First-principles data

RbLiTiCl6 (space group P312) by r2SCAN+rVV10 shifted to the HSE06 gap → direct absorption onset at α = 1 μm⁻¹ 3.70 eV, theoretical optical absorption onset relative to Eg 0.02 eV, direct absorption onset at α = 10 μm⁻¹ 3.78 eV, α_dir(589 nm) 0.00 per μm, ideal solar cell efficiency for a 0.5 μm thick absorber with direct absorption only 0.6 %
KCa3SbO6 (space group R-3c) by r2SCAN shifted to the HSE06 gap → direct absorption onset at α = 1 μm⁻¹ 5.11 eV, theoretical optical absorption onset relative to Eg 0.31 eV, direct absorption onset at α = 10 μm⁻¹ 5.89 eV, α_dir(589 nm) 0.00 per μm, ideal solar cell efficiency for a 0.5 μm thick absorber with direct absorption only 0.0 %
C21H24O8S2 (space group P1) by r2SCAN+rVV10 shifted to the HSE06 gap → direct absorption onset at α = 1 μm⁻¹ 4.95 eV, theoretical optical absorption onset relative to Eg 0.16 eV, direct absorption onset at α = 10 μm⁻¹ 5.10 eV, α_dir(589 nm) 0.00 per μm, ideal solar cell efficiency for a 0.5 μm thick absorber with direct absorption only 0.0 %
CsRbUO4 (space group I4mm) by r2SCAN shifted to the HSE06 gap+SOC → direct absorption onset at α = 1 μm⁻¹ 3.83 eV, theoretical optical absorption onset relative to Eg 0.64 eV, direct absorption onset at α = 10 μm⁻¹ 4.43 eV, α_dir(589 nm) 0.00 per μm, ideal solar cell efficiency for a 0.5 μm thick absorber with direct absorption only 0.4 %
NaLiHfBr6 (space group P-31c) by r2SCAN+rVV10 shifted to the HSE06 gap → direct absorption onset at α = 1 μm⁻¹ 4.44 eV, theoretical optical absorption onset relative to Eg 0.05 eV, direct absorption onset at α = 10 μm⁻¹ 4.56 eV, α_dir(589 nm) 0.00 per μm, ideal solar cell efficiency for a 0.5 μm thick absorber with direct absorption only 0.0 %
CsHP2O6 (space group P-1) by r2SCAN shifted to the HSE06 gap → direct absorption onset at α = 1 μm⁻¹ 8.03 eV, theoretical optical absorption onset relative to Eg 0.79 eV, direct absorption onset at α = 10 μm⁻¹ 9.26 eV, α_dir(589 nm) 0.00 per μm, ideal solar cell efficiency for a 0.5 μm thick absorber with direct absorption only 0.0 %
NaCaBiO3 (space group C2/c) by r2SCAN shifted to the HSE06 gap → direct absorption onset at α = 1 μm⁻¹ 3.12 eV, theoretical optical absorption onset relative to Eg 0.04 eV, direct absorption onset at α = 10 μm⁻¹ 3.45 eV, α_dir(589 nm) 0.00 per μm, ideal solar cell efficiency for a 0.5 μm thick absorber with direct absorption only 3.2 %
Ca3YMn3O3(BO3)4 (space group Pm) by r2SCAN+U shifted to the HSE06 gap → direct absorption onset at α = 1 μm⁻¹ 3.37 eV, theoretical optical absorption onset relative to Eg 0.22 eV, direct absorption onset at α = 10 μm⁻¹ 4.94 eV, α_dir(589 nm) 0.00 per μm, ideal solar cell efficiency for a 0.5 μm thick absorber with direct absorption only 1.8 %
Ba3GaSe4Cl (space group Pnma) by r2SCAN+rVV10 shifted to the HSE06 gap → direct absorption onset at α = 1 μm⁻¹ 3.82 eV, theoretical optical absorption onset relative to Eg 0.12 eV, direct absorption onset at α = 10 μm⁻¹ 4.18 eV, α_dir(589 nm) 0.00 per μm, ideal solar cell efficiency for a 0.5 μm thick absorber with direct absorption only 0.3 %
RbZn4(BO3)3 (space group P2/c) by r2SCAN shifted to the HSE06 gap → direct absorption onset at α = 1 μm⁻¹ 5.44 eV, theoretical optical absorption onset relative to Eg 0.68 eV, direct absorption onset at α = 10 μm⁻¹ 6.70 eV, α_dir(589 nm) 0.00 per μm, ideal solar cell efficiency for a 0.5 μm thick absorber with direct absorption only 0.0 %
Sr3NiPtO6 (space group R-3c) by r2SCAN+U shifted to the HSE06 gap → direct absorption onset at α = 1 μm⁻¹ 4.36 eV, theoretical optical absorption onset relative to Eg 0.17 eV, direct absorption onset at α = 10 μm⁻¹ 4.90 eV, α_dir(589 nm) 0.00 per μm, ideal solar cell efficiency for a 0.5 μm thick absorber with direct absorption only 0.0 %
Fe2V(PO4)3 (space group C2/c) by r2SCAN+U shifted to the HSE06 gap → direct absorption onset at α = 1 μm⁻¹ 3.89 eV, theoretical optical absorption onset relative to Eg 0.47 eV, direct absorption onset at α = 10 μm⁻¹ 4.28 eV, α_dir(589 nm) 0.00 per μm, ideal solar cell efficiency for a 0.5 μm thick absorber with direct absorption only 0.2 %
perovskite CaHfO3 by r2SCAN shifted to the HSE06 gap → direct absorption onset at α = 1 μm⁻¹ 6.28 eV, theoretical optical absorption onset relative to Eg 0.13 eV, direct absorption onset at α = 10 μm⁻¹ 6.56 eV, α_dir(589 nm) 0.00 per μm, ideal solar cell efficiency for a 0.5 μm thick absorber with direct absorption only 0.0 %